Ge_Al in γ-TiAl(110) (Al termination, depth 2.7 Å), indices of the four-atom cell by rev-vdW-DF2 → Ge z-coordinate relative to the top atoms of the clean slab (positive towards vacuum) -2.74 Å, shift of Ge from its lattice site 0.00 Å, shortest Ge–Al distance 2.75 Å, shortest Ge–Ti distance 2.82 Å, Bader charge of the germanium atom -1.50 e, maximum displacement of the host atoms 0.04 Å
single Ge-for-Ru substitution 4.2 Å under the mixed Al–Ru termination of RuAl(110) by rev-vdW-DF2 → Ge z-coordinate relative to the top atoms of the clean slab (positive towards vacuum) -4.10 Å, shift of Ge from its lattice site 0.13 Å, shortest Ge–Al distance 2.69 Å, shortest Ge–Ru distance 2.78 Å, Bader charge of the germanium atom -0.77 e, maximum displacement of the host atoms 0.21 Å
single Ge-for-Sc substitution 2.6 Å under the mixed Al–Sc termination of Al3Sc(111) by rev-vdW-DF2 → Ge z-coordinate relative to the top atoms of the clean slab (positive towards vacuum) -2.04 Å, shift of Ge from its lattice site 0.55 Å, shortest Ge–Al distance 2.79 Å, Bader charge of the germanium atom -0.84 e, maximum displacement of the host atoms 0.22 Å
Mo/Si-terminated tetragonal MoSi2(110) with one Mo atom at 0.1 Å depth replaced by Ge by rev-vdW-DF2 → Ge z-coordinate relative to the top atoms of the clean slab (positive towards vacuum) 0.07 Å, shift of Ge from its lattice site 0.30 Å, shortest Ge–Si distance 2.60 Å, shortest Ge–Mo distance 3.05 Å, Bader charge of the germanium atom -0.08 e, maximum displacement of the host atoms 0.24 Å
Ge substituting for one Si atom in the outermost atomic layer of Si-terminated NiSi2(111) by rev-vdW-DF2 → Ge z-coordinate relative to the top atoms of the clean slab (positive towards vacuum) 0.25 Å, shift of Ge from its lattice site 0.25 Å, shortest Ge–Ni distance 2.45 Å, shortest Ge–Si distance 2.77 Å, Bader charge of the germanium atom 0.23 e, maximum displacement of the host atoms 0.03 Å
Ge in place of one Ta atom 3.3 Å below the Si-terminated TaSi2(10-12) surface by rev-vdW-DF2 (remark: metastable, as a structure with a displaced host atom lies lower) → Ge z-coordinate relative to the top atoms of the clean slab (positive towards vacuum) -3.16 Å, shift of Ge from its lattice site 0.66 Å, shortest Ge–Si distance 2.50 Å, shortest Ge–Ta distance 2.83 Å, Bader charge of the germanium atom -0.22 e, maximum displacement of the host atoms 0.33 Å
Ge in place of one Ni atom 3.4 Å below the ferromagnetic Ni(100) surface by rev-vdW-DF2 → Ge z-coordinate relative to the top atoms of the clean slab (positive towards vacuum) -3.43 Å, shift of Ge from its lattice site 0.02 Å, shortest Ge–Ni distance 2.48 Å, Bader charge of the germanium atom 0.26 e, change in the slab's magnetic moment -2.6 μB, maximum displacement of the host atoms 0.05 Å
Si-terminated ZrSi2(021) surface with one Si atom at 0.4 Å depth replaced by Ge, axes c < a < b by rev-vdW-DF2 → Ge z-coordinate relative to the top atoms of the clean slab (positive towards vacuum) -0.27 Å, shift of Ge from its lattice site 0.14 Å, shortest Ge–Si distance 2.58 Å, shortest Ge–Zr distance 2.80 Å, Bader charge of the germanium atom -0.48 e, maximum displacement of the host atoms 0.02 Å
Ge in place of one Si atom 3.3 Å below the Ni/Si-terminated NiSi(010) surface, axes b < a < c by rev-vdW-DF2 → Ge z-coordinate relative to the top atoms of the clean slab (positive towards vacuum) -3.28 Å, shift of Ge from its lattice site 0.05 Å, shortest Ge–Ni distance 2.32 Å, shortest Ge–Si distance 2.72 Å, Bader charge of the germanium atom 0.24 e, maximum displacement of the host atoms 0.09 Å